Simulation summary

## BaAuGe (P63/mmc), neutral Ge vacancy, 24-atom cell
DFT-HSE06 results
D(E) averaged from about 0.4 eV below to about 0.4 eV above E_F: 0.542 states/eV per atom

## ZrTiPd2Cu2In2 (P-4m2), Cd substituting for In (14-fold site), 1 in 8
DFT-r2SCAN results
D(E) averaged from about 0.4 eV below to about 0.4 eV above E_F: 0.483 states/eV per atom

## Co3Ga2Y (P6/mmm)
DFT-HSE06 results
D(E) averaged from about 0.4 eV below to about 0.4 eV above E_F: 0.348 states/eV per atom
spin polarization near the Fermi level: 4.12 %
largest atomic spin magnetic moment: 1.883 μ_B

## Cu4LaPd8 (C2/m), neutral vacancy on the palladium sublattice (V_Pd) (14-fold site), 26-atom cell
r2SCAN+SOC results
D(E) averaged from about 0.4 eV below to about 0.4 eV above E_F: 0.648 states/eV per atom

## CrMoN4Ta2 (P-6m2), vanadium substituting for chromium, 1 in 4
DFT-r2SCAN results
D(E) averaged from about 0.4 eV below to about 0.4 eV above E_F: 0.389 states/eV per atom

## MoAl5 (C2/c), Sn substituting for Mo, 1 in 6
DFT-HSE06 results
D(E) averaged from about 0.4 eV below to about 0.4 eV above E_F: 0.296 states/eV per atom

## AgPdY2 (P4/mmm), neutral native yttrium interstitial (Y_i), 32-atom cell
DFT-r2SCAN results
D(E) averaged from about 0.4 eV below to about 0.4 eV above E_F: 0.658 states/eV per atom

## CaPd4Ga6 (P-6m2), Al substituting for Ga (11-fold site), 16.7% Al
DFT-r2SCAN results
D(E) averaged from about 0.4 eV below to about 0.4 eV above E_F: 0.339 states/eV per atom

## orthorhombic B2Ru, tungsten substituting for ruthenium (W_Ru), 1 in 8
optB88-vdW results
D(E) averaged from about 0.4 eV below to about 0.4 eV above E_F: 0.208 states/eV per atom

## TaW4S9Te (R3m)
DFT-r2SCAN results
D(E) averaged from about 0.4 eV below to about 0.4 eV above E_F: 0.156 states/eV per atom

## B2Pt6Y (P-31m)
HISS results
D(E) averaged from about 0.4 eV below to about 0.4 eV above E_F: 0.245 states/eV per atom

## LaPt4Ni (P-31m), Ir substituting for Pt (6-fold site), 1 in 24
DFT-r2SCAN results
D(E) averaged from about 0.4 eV below to about 0.4 eV above E_F: 0.713 states/eV per atom

## CaO4Pt2 (P4_2/mmc), lead substituting for platinum (Pb_Pt), 1 in 8
DFT-HSE06 results
D(E) averaged from about 0.4 eV below to about 0.4 eV above E_F: 0.422 states/eV per atom

## As2PSbY4 (Cmmm)
DFT-HSE06 results
D(E) averaged from about 0.4 eV below to about 0.4 eV above E_F: 0.078 states/eV per atom

## FeRuSi (Cmcm), cobalt substituting for iron (Co_Fe), 8.33% Co
DFT-PBEsol results
D(E) averaged from about 0.4 eV below to about 0.4 eV above E_F: 0.911 states/eV per atom
spin polarization near the Fermi level: -20.37 %
M_tot per cell: 23.05 μ_B
largest atomic spin magnetic moment: 1.838 μ_B

## PdNiGe (P4/nmm), Au substituting for Ge, 1 in 8
MS-B86bl results
D(E) averaged from about 0.4 eV below to about 0.4 eV above E_F: 0.386 states/eV per atom

## AgSnY2 (P4/mmm), neutral vacancy on the yttrium sublattice (V_Y), 32-atom cell
DFT-HSE06 results
D(E) averaged from about 0.4 eV below to about 0.4 eV above E_F: 0.540 states/eV per atom

## Ge3SrZn4 (P4/mmm), hafnium substituting for strontium (Hf_Sr), 12.5% Hf
DFT-PBEsol results
D(E) averaged from about 0.4 eV below to about 0.4 eV above E_F: 0.238 states/eV per atom

## ordered Zr0.5Ti0.5Se2 (P2/m), cerium substituting for titanium (Ce_Ti), 1 in 4
optPBE-vdW results
remark: doubtful: the average over energy may be far from the value at the Fermi level itself, and can even change the other way
D(E) averaged from about 0.4 eV below to about 0.4 eV above E_F: 0.514 states/eV per atom

## Hf6TiN7 (R-3), neutral Ti-on-Hf antisite, 28-atom cell
HSE12s results
D(E) averaged from about 0.4 eV below to about 0.4 eV above E_F: 0.303 states/eV per atom

## orthorhombic CoLa2O4, sulfur substituting for oxygen (S_O) (6-fold site), 1 in 16
vdW-DF2 results
remark: doubtful
D(E) averaged from about 0.4 eV below to about 0.4 eV above E_F: 0.340 states/eV per atom
spin polarization near the Fermi level: -57.32 %
M_tot per cell: 7 μ_B

## 211 MAX phase AlCTi2, germanium substituting for carbon (Ge_C), 1 in 8
HISS results
D(E) averaged from about 0.4 eV below to about 0.4 eV above E_F: 0.291 states/eV per atom

## CuIn4Pt2 (R-3m), silver substituting for platinum (Ag_Pt), 1 in 8
DFT-r2SCAN results
D(E) averaged from about 0.4 eV below to about 0.4 eV above E_F: 0.415 states/eV per atom

## As2PdY (C2/m), zinc substituting for palladium (Zn_Pd), 1 in 8
r2SCAN+rVV10 results
remark: doubtful: the cells may differ in a second way, such as a distortion that only some of them made, so their differences needn't come from the stated change
D(E) averaged from about 0.4 eV below to about 0.4 eV above E_F: 0.550 states/eV per atom

## La2AsTe (R3m), Br substituting for Te, 1 in 13
DFT-HSE06 results
D(E) averaged from about 0.4 eV below to about 0.4 eV above E_F: 0.446 states/eV per atom

## ordered Hf0.5Ti0.5Mn2 (F-43m), zirconium substituting for titanium (Zr_Ti), 1 in 4
DFT-PBEsol results
D(E) averaged from about 0.4 eV below to about 0.4 eV above E_F: 1.224 states/eV per atom
spin polarization near the Fermi level: 22.19 %
M_tot per cell: 9.887 μ_B
largest atomic spin magnetic moment: 0.710 μ_B

## L21 GaRu2V, iron substituting for ruthenium (Fe_Ru), 1 in 16
AM05 results
D(E) averaged from about 0.4 eV below to about 0.4 eV above E_F: 0.339 states/eV per atom

## Fe7Ni (R-3m)
DFT-PBEsol results
D(E) averaged from about 0.4 eV below to about 0.4 eV above E_F: 1.070 states/eV per atom
spin polarization near the Fermi level: -8.49 %
largest atomic spin magnetic moment: 2.524 μ_B

## TaNb2WCo8 (P3m1), neutral Co vacancy (site 2 of 4), 36-atom cell
DFT-PBEsol results
D(E) averaged from about 0.4 eV below to about 0.4 eV above E_F: 1.473 states/eV per atom
spin polarization near the Fermi level: -6.50 %
M_tot per cell: 6.091 μ_B
largest atomic spin magnetic moment: 0.721 μ_B

## L12 InNi3, manganese substituting for nickel (Mn_Ni), 16.7% Mn
r2SCAN+rVV10 results
D(E) averaged from about 0.4 eV below to about 0.4 eV above E_F: 0.557 states/eV per atom
spin polarization near the Fermi level: -35.28 %
M_tot per cell: 5.573 μ_B
largest atomic spin magnetic moment: 3.915 μ_B

## Te2Ti (R-3m)
optPBE-vdW results
D(E) averaged from about 0.4 eV below to about 0.4 eV above E_F: 0.546 states/eV per atom

## TiCu2Al (P4mm), Sc substituting for Ti (site 2 of 3), 1 in 12
DFT-r2SCAN results
D(E) averaged from about 0.4 eV below to about 0.4 eV above E_F: 0.454 states/eV per atom